Q: What does r2SCAN give for Al4Cu8Y (space group No. 139)?
A: The C_abs/V of a small sphere in water (400–700 nm) is 19 μm²/μm³ and the C_abs/V of a small sphere in water (700–1350 nm) is 3.7 μm²/μm³.

Task: estimate the r2SCAN result for As2CrNiSr (space group No. 119).
Answer: C_abs/V of a small sphere in water (400–700 nm) 15 μm²/μm³ and C_abs/V of a small sphere in water (700–1350 nm) 7.1 μm²/μm³

Q: What does r2SCAN give for Pd2SnGe (space group Pmc21)?
A: The C_abs/V of a small sphere in water (400–700 nm) is 15 μm²/μm³ and the C_abs/V of a small sphere in water (700–1350 nm) is 5.0 μm²/μm³.

Q: What does r2SCAN give for HfNiRhAl (space group F-43m)?
A: The C_abs/V of a small sphere in water (400–700 nm) is 13 μm²/μm³ and the C_abs/V of a small sphere in water (700–1350 nm) is 7.8 μm²/μm³.

Q: What does r2SCAN give for AlGe2LaPt (space group No. 107)?
A: The C_abs/V of a small sphere in water (400–700 nm) is 14 μm²/μm³ and the C_abs/V of a small sphere in water (700–1350 nm) is 4.9 μm²/μm³.

Task: estimate the r2SCAN result for GaRu3Y3 (space group No. 63).
Answer: C_abs/V of a small sphere in water (400–700 nm) 14 μm²/μm³ and C_abs/V of a small sphere in water (700–1350 nm) 4.3 μm²/μm³

Q: What does r2SCAN give for CoLaSi3 (space group No. 107)?
A: The C_abs/V of a small sphere in water (400–700 nm) is 12 μm²/μm³ and the C_abs/V of a small sphere in water (700–1350 nm) is 3.9 μm²/μm³.

Task: estimate the r2SCAN result for AuRhTi2 (space group No. 123).
Answer: C_abs/V of a small sphere in water (400–700 nm) 15 μm²/μm³ and C_abs/V of a small sphere in water (700–1350 nm) 4.7 μm²/μm³

Task: estimate the r2SCAN+rVV10 result for IrS4 (space group P21/c).
Answer: C_abs/V of a small sphere in water (400–700 nm) 9.4 μm²/μm³ and C_abs/V of a small sphere in water (700–1350 nm) 9.6 μm²/μm³

Task: estimate the r2SCAN result for NiSSn (space group No. 29).
Answer: C_abs/V of a small sphere in water (400–700 nm) 11 μm²/μm³ and C_abs/V of a small sphere in water (700–1350 nm) 2.4 μm²/μm³

Task: estimate the r2SCAN result for C2SiSnTi4 (space group No. 187).
Answer: C_abs/V of a small sphere in water (400–700 nm) 12 μm²/μm³ and C_abs/V of a small sphere in water (700–1350 nm) 6.5 μm²/μm³

Task: estimate the r2SCAN result for Ge3NiPt2 (space group No. 12).
Answer: C_abs/V of a small sphere in water (400–700 nm) 17 μm²/μm³ and C_abs/V of a small sphere in water (700–1350 nm) 5.9 μm²/μm³